Simulation summary

Task: estimate the WC result for γ-TiCu (P4/nmm) (+0.5% biaxial strain in the (100) plane).
Answer: DOS at the Fermi level 0.622 states/eV per atom and average vF 3.921 10⁵ m/s

Task: estimate the MACE-MPA-0 (machine-learned potential) result for cubic perovskite KNbO3.
Answer: relative total energy (P4mm phase taken as zero) 10.93 meV/atom

Q: What does HSE give for CaCdZn2O4 (Amm2) (-1.5% (010) biaxial strain)?
A: The calculated lowest direct bandgap is 2.361 eV.

Task: estimate the GGA-PBE result for KScTi2O6 (P4/mmm) (remark: without LO-TO splitting).
Answer: ω_max(Γ) 808 1/cm

Experimentally, unstrained CsBr (Pm-3m) has a band gap of 7.18 eV.
Q: What does GGA-PBE give for CsBr (Pm-3m) (lattice parameters set to CsCl values)?
A: The calculated lowest direct bandgap is 4.994 eV.

Task: estimate the GW (G0W0 from PBE) result for fluorite-type BaCl2.
Answer: calculated lowest direct bandgap 7.895 eV

Task: estimate the r²SCAN result for YMn2NbO6 (P21/c).
Answer: largest local magnetic moment (spin contribution) 4.500 Bohr magnetons

Task: estimate the GGA-PBE result for monoclinic NaOH (P21/m) (+1.6% uniaxial strain along [001]).
Answer: largest O–ligand distance in the first coordination shell 0.973 Å

Q: What does GGA-PBE give for ordered LaGa0.5In0.5O3 (R-3) (remark: doubtful: it includes the strain energy of another functional's geometry)?
A: The E_f is -2.51 eV atom⁻¹.

Task: estimate the PET-OMat-S (machine-learned potential) result for Ni3Cu (Cmmm).
Answer: volume 11.0 Å^3/atom

Task: estimate the GGA-PBE result for InBP2 (C2/m).
Answer: volume 17.2 Å^3/atom

Q: What does LDA give for As2S3 (P-1) (-2.25% strain along [100], no Poisson relaxation)?
A: The effective mass of electrons is 0.57 m_e.

Task: estimate the WC result for ordered Si0.5Ge0.125Sn0.375 (Cm).
Answer: DOS within ~0.2 eV of EF 0.039 states/eV per atom

Q: What does GGA-PBEsol give for InAl3O6 (R3) (+2% biaxial strain in the (0001) plane)?
A: The lattice parameter along the a axis is 5.064 Å, the cell parameter along the c axis is 13.16 Å, the density is 4.974 g/cc, the average nearest-neighbour interatomic distance is 1.920 Å, the shortest In nearest-neighbour distance is 2.087 Å and the largest In–ligand distance in the first coordination shell is 2.300 Å.

Q: What does GGA-PBEsol give for Hf2TiN3 (Immm)?
A: The DOS within ~0.2 eV of EF is 0.368 states/eV per atom.

Task: estimate the r²SCAN result for ordered PbS0.875Se0.125 (P2/m).
Answer: volume 27.0 Å^3/atom

Task: estimate the PBE+D3(BJ) result for ordered Ge1.5Si1.5N4 (R-3m) (uniaxial strain ∥ [0001]: +1.2%).
Answer: calculated lowest direct bandgap 2.585 eV

Q: What does GGA-PBE give for Li4AgI5 (I4/mmm)?
A: The effective mass of electrons is 0.82 m_e.

Q: What does HSE06@PBE give for KZnF3 (Pm-3m) (on the lattice of KCdF3)?
A: The calculated band gap is 5.42 eV.

Task: estimate the HSE06@PBE result for ZnHfP2 (R3m) (under 2 GPa).
Answer: calculated lowest direct bandgap 2.392 eV

Task: estimate the r2SCAN+rVV10 result for Sn5Ge3O8 (Cm) (at 1 GPa).
Answer: volume 15.9 Å^3/atom

Task: estimate the PBE+D3(BJ) result for ordered W0.5Mo0.5SSe (P-6m2) (+3% biaxial (0001) strain at constant perpendicular cell length).
Answer: average nearest-neighbour interatomic distance 2.490 Å, shortest S nearest-neighbour distance 2.440 Å and largest S–ligand distance in the first coordination shell 2.440 Å

Task: estimate the optB88-vdW result for Ti4Pt3PdSi8 (Pm) (remark: doubtful: it includes the strain energy of another functional's geometry).
Answer: E_f -0.43 eV atom⁻¹

Task: estimate the GGA-PBE result for ordered Mg0.5Zn0.5 (P-6m2).
Answer: density 4.015 g/cc, average nearest-neighbour interatomic distance 2.875 Å, lattice parameter along the a axis 3.079 Å, cell parameter along the c axis 4.518 Å and shortest Zn nearest-neighbor distance 2.875 Å